Crystal & Case & Functional & Remark & Result \\
\hline
bare ZrN(100) & ordered monolayer of the amine C6H7N (R-NH2 → RNH2*, R = phenyl), 3.82 molecules per nm², 2 per cell & optB88-vdW on rev-vdW-DF2 geometries & this kind of calculation missed its lab check; such changes were mostly too negative; noisy by about 0.05 eV & ΔWF upon coating -0.45 eV \\
reaction AlH3(N(CH3)3)* → AlH3* + N(CH3)3* on Al-terminated RuAl(100) precovered with 1.9 chd per nm² & 1.61 nm² cell, chd: 1,3-cyclohexadiene & optB88-vdW//rev-vdW-DF2 & the same calculation in rev-vdW-DF2 missed its lab check on clean surfaces' barriers; only an estimate, as no saddle converged & intrinsic activation energy of the surface step, from the adsorbed reactant 1.01 eV; TS energy vs. gas-phase reactant -1.31 eV \\
MnCl$_{2}$(10$\bar{1}$4) surface & reaction Mn(CNCH3)* + 2 Cl* → Mn vacancy + MnCl2(CNCH3)(g) at a top Mn atom (originally bonded to 5 Cl), periodic surface cell, 1.58 nm² in area & HSE06-D3(BJ)//r2SCAN+rVV10 & not checked against measurements & energy change on desorption of the etch product 2.96 eV \\
reaction of PtF$_{6}$ with HBr to form PtBrF$_{5}$ and HF in the gas phase & - & ωB97X-D3(BJ) & - & S(TS) − S(reactants) at 298 K and 1 bar, triplet path, step 2 of 2, reactants at infinite separation -94.3 J/(mol K); zero-point energy contribution to the TS enthalpy, step 2 of 2, triplet path, relative to isolated reactants 8.1 kJ mol⁻¹ \\
the reaction Hf(NH2)Br2* → Hf(NH)Br2* + H* on Hf/N-terminated HfN(100) & - & harmonic transition-state theory on RPBE//rev-vdW-DF2 & the barrier may be too low, as DFT didn't follow the whole path & log10 of the forward rate constant in s⁻¹ at 200 °C 7.1; log10 of the forward rate constant in s⁻¹ at 300 °C 8.1; log10 of the forward rate constant in s⁻¹ at 400 °C 8.9; log10 of the site-normalized backward rate constant in s⁻¹ at unit coverages, 300 °C 2.4 \\
MoO on Mo$_{3}$Si(110) with Si termination and an O precoverage of 11.8 per nm² & slab area 1.35 × 10⁻¹⁴ cm² per cell & optB88-vdW//rev-vdW-DF2 & the same calculation in rev-vdW-DF2 missed its lab check on clean surfaces; the surface itself rearranges; the layer rearranges into a higher form than its reference, and a lower one may exist; the layer has a lower arrangement that the search missed & formation energy referenced to solid Mo and gas-phase H$_{2}$O and H$_{2}$ 0.26 eV \\
α-cristobalite SiO2(101) with 4.9 single silanols per nm² & reaction O-AlMeCl* + H2O2 → O-AlCl(OMe)* + H2O (oxidant's insertion; following O-H* + AlMe2Cl → O-AlMeCl* + CH4; the grafted Al is bonded to one O and one OH of the surface), 1.63 nm² cell & RPBE//r2SCAN+rVV10 & not checked against measurements; a higher saddle may lie on the way & E$_{act}$ (adsorbed reactants → TS) 1.20 eV; E(TS) − E(separated reactants) 0.79 eV; reverse barrier height measured from the adsorbed product state 4.45 eV \\
reaction TaCp2(NH)* + H* → TaCp(NH)* + CpH* on N-terminated ε-TaN(10-11) & - & harmonic transition-state theory on rev-vdW-DF2 & this method missed its lab check on barriers; the barrier may be far too high, as the path may not begin at the reactant's lowest pose; the path's real top is probably higher; only an estimate, as no saddle converged & log10 k$_{fwd}$ (s⁻¹ per site, unit coverages) at 200 °C -8.7; log10 k$_{fwd}$ (s⁻¹ per site, unit coverages) at 300 °C -4.3; log10 k$_{fwd}$ (s⁻¹ per site, unit coverages) at 400 °C -1.2; log10 of the site-normalized backward rate constant in s⁻¹ at unit coverages, 300 °C -4.6 \\